DFT results

When a surface Ge atom (bonded to 3 Ge, and to C of the adsorbate; 0.3 Å below the adsorbate-free surface's top heavy atom; Ge-Ge 2.50 to 2.63 Å, Ge-adsorbate C 1.98 Å) beside the adsorbed product of the step ZnEt* → Zn* + Et* (earlier: ZnEt2 dissociates at its bond to Et) on pristine p(2×2)-reconstructed Ge(100) with buckled dimers (at a coverage of 0.78/nm²) is calculated with r2SCAN ΔSCF on r2SCAN+rVV10 geometries (remark: its lab check passed, but had no case like this; a 3p hole stands in for the 3d one; the product may have lower forms), the core-level Ge 3d5/2 binding energy (from the vacuum level of the adsorbate-free surface, calibrated to one measured line) is 33.89 eV, the core-level Ge 3d5/2 binding-energy shift (relative to the substrate's own line) is 0.09 eV, the initial-state part of the Ge 3d5/2 shift (relative to the substrate's own line) is 0.04 eV and the final-state (screening) part of the Ge 3d5/2 shift (relative to the substrate's own line) is 0.05 eV.